Calculated properties

PBEsol gives monoclinic Fe2PtNi2 (space group Cm) a volume of 11.8 Å³ per atom. WC predicts that orthorhombic Sr2ZrTiO6 (space group Amm2) has an energy of formation of -3.44 eV per atom. r2SCAN+rVV10 gives trigonal TiCr3Al2C2 (space group P3m1) a density of states within about 0.2 eV of the Fermi level of 0.537 states/eV per atom. optB88-vdW predicts that tetragonal AgIn3 (space group I4/mmm) has a volume of 24.7 Å³ per atom.